Simulation summary

At the r2SCAN+rVV10 level, the reaction MoO2(acac)2 → C10H13MoO6* + H* (by C-H scission, on the surface's metal atoms; MoO2(acac)2 = bis(acetylacetonato)dioxomolybdenum) at a full inhibitor layer of butanethiol (bound by BuSH → C4H9S* + ½ H2; 5.6 per nm²) on bare TiN(100) surface (A = 1.78 nm² per cell) (remark: not checked against measurements; from a constrained structure, not a true saddle; its electronic state is in doubt; the reference layer relaxed to a lower form) shows an activation energy E_a referenced to the adsorbed state of 4.16 eV.
At the rev-vdW-DF2//r2SCAN+rVV10 level, the reaction C2F3O* + H2O → C2HF3O + OH* at a full inhibitor layer of CF3COOH (bound by CF3COOH → C2OF3* + O* + ½ H2; 3.4 per nm²) on bare tungsten(110) (A = 1.48 nm² per cell) (remark: r2SCAN+rVV10 missed its lab check on layers' densities and losses) shows an activation energy E_a referenced to the adsorbed state of 0.82 eV, a transition-state energy referenced to the reactants at infinite separation of 0.04 eV, a ΔE, separated reactants → adsorbed products of -0.54 eV, an E(separated products) − E(separated reactants) of 0.65 eV, a reaction energy from the separated reactants to the separated products, with the surface annealed of 0.54 eV and an energy cost of desorbing the volatile by-product of 1.19 eV.